Compound  Space group  Case  Functional  Remark  Result
GeRu₅Sc₆  Immm  neutral germanium antisite on the ruthenium site (GeRu) (site 3 of 3), 24-atom cell  r²SCAN  doubtful: the result may have an error that comes from the set-up or the analysis  average outward relaxation of the first-neighbor shell around the defect 0.034 angstrom
S₄SnTe₂Ti₂  Cm  -  optB88-vdW  -  mean atomic volume 25 Å^3/atom
HfTa4C5  I4/m  S substituting for C (next to 2 Hf and 4 Ta), 1 in 15  HSE06  doubtful: it includes the strain energy of another functional's geometry  substitution energy E_sub 1.5 eV
Ga₂LaSc₂  I4/mmm  (100)-oriented surface, 4.4 Å film  r2SCAN+SOC  -  workfunction 2.8 eV
CrNb₅  Cmmm  zirconium-on-niobium substitution (ZrNb) (site 2 of 3), 2.22% Zr  PBEsol  doubtful  density of states within about 0.4 eV of the Fermi energy 1.241 states/eV per atom
CdMg₂Se₄Zn  Cm  neutral selenium vacancy (VSe) (next to 1 Cd, 2 Mg and 1 Zn), 32-atom cell, from the pure elements  LDA  doubtful: it includes the strain energy of another functional's geometry  formation energy 3.5 eV
Cs₂H₆MnNa  P3̄m1  (112̄0)-oriented surface, 9.3 Å film  LDA+SOC  -  maximum site-projected spin moment 2.159 Bohr magnetons; maximum magnitude of the site-projected orbital moment 0.100 Bohr magnetons
Co₄GeMo₄Si₃  C2  aluminum-on-silicon substitution (AlSi) (site 1 of 2), 1 in 9  MACE-MPA-0 (machine-learned potential)  -  substitution energy E_sub 0.2 eV
F₆FrNb  R3̄  (112̄0)-oriented surface, 4.1 Å film  HSEsol  -  ionization energy 10.9 eV
BiMgRb  P4/nmm  (100)-oriented surface, 4.9 Å film  r²SCAN  -  conduction band minimum below the vacuum level 1.7 eV
Co₂PdPt  P4/mmm  -  EAM (force field)  -  lowest zone-centre optic mode frequency (negative when imaginary) 57.71 1/cm
AuBa  Pnma  (100)-oriented surface, 8.3 Å film  r²SCAN  -  density of states within about 0.2 eV of the Fermi energy 0.771 states/eV per atom
CaNb6Sn6  P6/mmm  Pb substituting for Sn (site 2 of 3), 1 in 18  HSEsol  -  density of states within about 0.4 eV of the Fermi energy 0.348 states/eV per atom
CaMgAgGa  F-43m  Au substituting for Ag, 1 in 8  HSE06  -  substitution energy E_sub -0.8 eV
Hf₃S₄Se₄Sn  P3m1  bromine-on-sulfur substitution (BrS) (site 2 of 4), 1 in 12  rev-vdW-DF2  doubtful  total magnetization of the cell 0.465 Bohr magnetons; maximum site-projected spin moment 0.082 Bohr magnetons
Ge₂IrSr  C2/c  sodium-on-strontium substitution (NaSr), 1 in 8  HISS  -  density of states within about 0.4 eV of the Fermi energy 0.354 states/eV per atom